We ran r²SCAN on L10 PdZn and found that its unscreened plasma frequency is 7.45 eV, its RMS Fermi velocity is 12.1 ×10⁵ m/s, its interconnect figure of merit ρλ is 10.9 ×10⁻¹⁶ Ω m², its smallest intraband plasma frequency is 6.36 eV, its Drude plasma energy (maximum over directions) is 9.26 eV and its best-axis ρλ is 7.24 ×10⁻¹⁶ Ω m².